trigonal TlGeSbBr6 (No. 149), neutral hydrogen interstitial, supercell size: 27 atoms, reference: pure elements by GGA-PBEsol -> formation energy 2.3 eV
monoclinic Hg2Mo2O7 (No. 13), platinum dopant on a mercury site, on 1 of 8 sublattice sites by SOGGA11 (remark: doubtful: it includes the strain energy of another functional's geometry) -> substitution energy 2.6 eV
thortveitite (scandium pyrosilicate), arsenic dopant on a silicon site, on 1 of 8 sublattice sites by r²SCAN+D3(BJ)-ATM -> net spin moment of the cell 1 μB, largest spin moment on one atom 0.180 μB
La2AuCu, (110) film, about 8 Å thick (on the ordered crystal's own axes), with Pt for the outermost Au by mBEEF -> work function 3.0 eV
orthorhombic ordered AgTe0.5S0.5(1 1 0) surface (No. 36), 4.1 Å thick layer by HSE -> ionization energy 5.8 eV
orthorhombic Zr3Fe(1 0 0) surface (No. 63), 8.1 Å thick layer by r²SCAN -> magnetic moment 0.3 μB per atom
monoclinic Au3O4(0 1 0) surface (No. 14), 13.6 Å thick layer by SevenNet-l3i5 (machine-learned potential) -> surface energy 0.5 J/m²
LaYAu4 (P4/mmm) by MACE-MPA-0 (machine-learned potential) -> volume 23 Å³ per atom
orthorhombic Zr2CoNi2PdGe3 (No. 38) by r²SCAN -> calculated band gap 0.0 eV
BeMg2SeS2 (Cm) by GGA-PBEsol (remark: doubtful) -> electron effective mass 0.42 electron masses
monoclinic LaSc3N2O3 (No. 8) by MACE-MPA-0+D3(BJ) (machine-learned potential) -> transverse speed of sound in a polycrystal 3.233 km/s, elastic Debye temperature 451.4 K
orthorhombic germanium monoselenide, cobalt dopant on a germanium site, on 1 of 16 sublattice sites by SOGGA11 (remark: doubtful: it includes the strain energy of another functional's geometry) -> substitution energy 0.8 eV